DFT-PBEsol run on RbAsS2 (space group Cc), +1% biaxial strain in the (010) plane (remark: without LO-TO splitting) finished: ω_max(Γ) = 426 cm-1
DFT-PBEsol run on GeHf2SiSb2 (space group P-4m2) (remark: without LO-TO splitting) finished: ω_max(Γ) = 279 cm-1